## SnInAg (P2/m, #10), neutral indium vacancy defect (Vac_In), 24-atom supercell
DFT-PBEsol results
density of electronic states g(E) within roughly 0.4 eV on either side of the Fermi level: 0.395 states/eV per atom

## HgMg2Zn2SeTe4 (Cm)
PET-OMat-S (machine-learned potential) results
formation energy per atom: -0.60 eV atom⁻¹

## KRbSb2S4(100) surface (C2, #5), film 19.0 angstroms in thickness
DFT-HSE06 results
valence band maximum below the vacuum level: 5.21 eV

## Pd12Au3Sb (P4/mmm)
GAM results
density of electronic states g(E) within roughly 0.4 eV on either side of the Fermi level: 1.046 states/eV per atom

## γ-FeLiO2(001) surface, film 8.1 angstroms in thickness
DFT-PBEsol results
remark: doubtful
work function φ: 4.27 eV

## Hg2SiTe4 (I-4, #82)
DFT-r2SCAN results
calculated widest band gap in the vicinity of the Fermi level: 0.903 eV
calculated HOMO-LUMO gap: 0.903 eV

## SnCuHf (P31m, #157), gold dopant on a copper site (Au_Cu), 1 in every 9 substituted
r2SCAN+D3(BJ)-ATM+SOC results
density of electronic states g(E) within roughly 0.4 eV on either side of the Fermi level: 0.425 states/eV per atom

## Ti4HfSe8Te2 (P-3m1, #164)
rev-vdW-DF2 results
density of electronic states g(E) within roughly 0.4 eV on either side of the Fermi level: 0.436 states/eV per atom